Computed values

We ran optB86b-vdW on r²SCAN geometries on dissolved Rh in Nb2N (P-31m) (rich limits set by the pure elements or spontaneous vacancies, ignoring other compounds) (remark: not checked against measurements; a lower, disordered structure isn't counted; this route is in doubt) and found that its equilibrium activation energy of diffusion as an interstitial, from its most stable site (Nb-rich) is 3.66 eV and its equilibrium activation energy of diffusion as an interstitial, from its most stable site (N-rich) is 5.24 eV.

When solute Os atoms in CHf (Fm3̄m) (chemical-potential range limited by precipitation of the pure elements or by vacancies forming spontaneously, without other compounds as competing phases) is calculated with optB86b-vdW on r²SCAN geometries (remark: not checked against measurements), the equilibrium activation energy of diffusion as an interstitial, from its most stable site (Hf-rich) is 6.87 eV and the equilibrium activation energy of diffusion as an interstitial, from its most stable site (C-rich) is 8.29 eV.

We ran RPBE on r²SCAN geometries on solute Zn atoms in N₃Nb₄ (I4/mmm) (chemical-potential range limited by precipitation of the pure elements or by vacancies forming spontaneously, without other compounds as competing phases) (remark: not checked against measurements; this route is in doubt) and found that its equilibrium activation energy of diffusion as an interstitial, from its most stable site (Nb-rich) is 5.09 eV and its equilibrium activation energy of diffusion as an interstitial, from its most stable site (N-rich) is 6.46 eV.

We ran RPBE on r²SCAN geometries on dissolved Ga in Ni2Si (Pnma) (rich limits set by the pure elements or spontaneous vacancies, ignoring other compounds) (remark: not checked against measurements; this route is in doubt) and found that its equilibrium activation energy of diffusion as an interstitial, from its most stable site (Ni-rich) is 5.52 eV and its equilibrium activation energy of diffusion as an interstitial, from its most stable site (Si-rich) is 3.98 eV.

We ran RPBE on r²SCAN geometries on solute Ag atoms in RhSi (Pnma) (chemical-potential range limited by precipitation of the pure elements or by vacancies forming spontaneously, without other compounds as competing phases) (remark: not checked against measurements) and found that its equilibrium activation energy of diffusion as an interstitial, from its most stable site (Rh-rich) is 3.00 eV and its equilibrium activation energy of diffusion as an interstitial, from its most stable site (Si-rich) is 4.05 eV.

When solute Zn atoms in W (Pm3̄n) is calculated with optB86b-vdW on r²SCAN geometries (remark: the same calculation in r2SCAN missed its lab check), the equilibrium activation energy of diffusion as an interstitial, from its most stable site is 5.86 eV.

We ran PBEsol on r²SCAN geometries on solute Os atoms in B₂Hf (P6/mmm) (chemical-potential range limited by precipitation of the pure elements or by vacancies forming spontaneously, without other compounds as competing phases) (remark: not checked against measurements; may not be converged with the cell's size; this route is in doubt) and found that its equilibrium activation energy of diffusion as an interstitial, from its most stable site (Hf-rich) is 8.57 eV and its equilibrium activation energy of diffusion as an interstitial, from its most stable site (B-rich) is 11.81 eV.

When solute Cr atoms in NTi₂ (P4₂/mnm) (chemical-potential range limited by precipitation of the pure elements or by vacancies forming spontaneously, without other compounds as competing phases) is calculated with PBEsol on r²SCAN geometries (remark: not checked against measurements; this route is in doubt), the equilibrium activation energy of diffusion as an interstitial, from its most stable site (Ti-rich) is 3.14 eV and the equilibrium activation energy of diffusion as an interstitial, from its most stable site (N-rich) is 5.35 eV.

We ran r²SCAN on solute Fe atoms in CW₂ (P3̄1m) (chemical-potential range limited by precipitation of the pure elements or by vacancies forming spontaneously, without other compounds as competing phases) (remark: not checked against measurements) and found that its equilibrium activation energy of diffusion as an interstitial, from its most stable site (W-rich) is 4.61 eV and its equilibrium activation energy of diffusion as an interstitial, from its most stable site (C-rich) is 4.65 eV.

When solute Fe atoms in Ni₃Si (Pm3̄m) (chemical-potential range limited by precipitation of the pure elements or by vacancies forming spontaneously, without other compounds as competing phases) is calculated with optB86b-vdW on r²SCAN geometries (remark: not checked against measurements), the equilibrium activation energy of diffusion as an interstitial, from its most stable site (Ni-rich) is 4.05 eV and the equilibrium activation energy of diffusion as an interstitial, from its most stable site (Si-rich) is 4.16 eV.

When solute Pd atoms in B₂Zr (P6/mmm) (chemical-potential range limited by precipitation of the pure elements or by vacancies forming spontaneously, without other compounds as competing phases) is calculated with optB86b-vdW on r²SCAN geometries (remark: not checked against measurements; may not be converged with the cell's size; this route is in doubt), the equilibrium activation energy of diffusion as an interstitial, from its most stable site (Zr-rich) is 8.43 eV and the equilibrium activation energy of diffusion as an interstitial, from its most stable site (B-rich) is 8.97 eV.

We ran RPBE on r²SCAN geometries on solute V atoms in Mo₃Si (Pm3̄n) (chemical-potential range limited by precipitation of the pure elements or by vacancies forming spontaneously, without other compounds as competing phases) (remark: not checked against measurements) and found that its equilibrium activation energy of diffusion as an interstitial, from its most stable site (Mo-rich) is 7.12 eV and its equilibrium activation energy of diffusion as an interstitial, from its most stable site (Si-rich) is 7.53 eV.